Computed values

Formula  Symmetry  Functional  Remark  Enthalpy of mixing ΔH_mix from the P-43m end members Li3NbS4 and Ag3NbS4 [meV atom⁻¹]
Li2AgNbS4  P-42m  SCAN  doubtful: the cell and its end members may not have kept one structure  -9.043